formula; symmetry; case; method; remark; photon energy at α = 1 × 10⁴ cm⁻¹ [eV]
Ba₂SbCl; Pnma; gap: HSE06, wavelength: 589, thickness: 500; r2SCAN+rVV10 with independent particles and HSE06's gap, where absorption reaches 1 per μm; -; 1.17
nickel oxide Ni₇O₈; Fm3̄m; gap: HSE06, wavelength: 589, thickness: 500; r2SCAN+U with independent particles and HSE06's gap, where absorption reaches 1 per μm; by direct transitions alone, 0.36 eV above the indirect gap; 2.87
TlBiSe2; R-3m; gap: HSE06, wavelength: 589, thickness: 500; r2SCAN+rVV10 with independent particles and HSE06's gap, where absorption reaches 1 per μm; -; 0.99
hafnium zirconium bromide HfZrBr₄; P6̄m2; gap: HSE06, wavelength: 589, thickness: 500; r2SCAN+rVV10 with independent particles and HSE06's gap, where absorption reaches 1 per μm; by direct transitions alone, 0.81 eV above the indirect gap; 1.73
PdSeS; P2₁; gap: HSE06, wavelength: 2000, thickness: 500; r2SCAN+rVV10 with independent particles and HSE06's gap, where absorption reaches 1 per μm; by direct transitions alone, 0.39 eV above the indirect gap; 1.74
magnesium zirconium nitride MgZrN₂; I4₁/amd; gap: HSE06, wavelength: 589, thickness: 500; r2SCAN with independent particles and HSE06's gap, where absorption reaches 1 per μm; -; 2.62
rubidium lanthanum oxide RbLaO₂; R3̄m; gap: HSE06, wavelength: 589, thickness: 500; r2SCAN with independent particles and HSE06's gap, where absorption reaches 1 per μm; -; 4.92
CsMgIrF6; Imma; gap: HSE06, wavelength: 589, thickness: 500; r2SCAN with independent particles and HSE06's gap, where absorption reaches 1 per μm; by direct transitions alone, 0.24 eV above the indirect gap; 4.01
samarium holmium indium oxide SmHoIn₂O₆; Amm2; gap: HSE06, wavelength: 589, thickness: 500; PBE with independent particles and HSE06's gap, where absorption reaches 1 per μm; by direct transitions alone, 0.18 eV above the indirect gap; 4.39
BeCO₃; P3₁21; gap: HSE06, wavelength: 589, thickness: 500; r2SCAN with independent particles and HSE06's gap, where absorption reaches 1 per μm; by direct transitions alone, 0.22 eV above the indirect gap; 8.27
Cd₂Ra₃O₃S₂; R3m; gap: HSE06, wavelength: 589, thickness: 500; r2SCAN+rVV10 with independent particles and HSE06's gap, where absorption reaches 1 per μm; by direct transitions alone, 0.33 eV above the indirect gap; 2.92
LiCoVSiO6; C2; gap: HSE06, wavelength: 589, thickness: 500; r2SCAN+U with independent particles and HSE06's gap, where absorption reaches 1 per μm; by direct transitions alone, 0.06 eV above the indirect gap; 3.30
La₂SeS₂; Pnma; gap: HSE06, wavelength: 589, thickness: 500; r2SCAN+D4 with independent particles and HSE06's gap, where absorption reaches 1 per μm; -; 2.31
SnLiTeI; P4/mmm; gap: HSE06, wavelength: 589, thickness: 500; r2SCAN+rVV10 with independent particles and HSE06's gap, where absorption reaches 1 per μm; -; 0.48
BaZnAsF; P4/nmm; gap: G0W0, wavelength: 808, thickness: 500; r2SCAN with independent particles and G0W0's gap, where absorption reaches 1 per μm; 1.56 eV above the gap; 2.88
thallium silver sulfide TlAgS; Pnma; gap: HSE06, wavelength: 589, thickness: 500; r2SCAN with independent particles and HSE06's gap, where absorption reaches 1 per μm; -; 1.64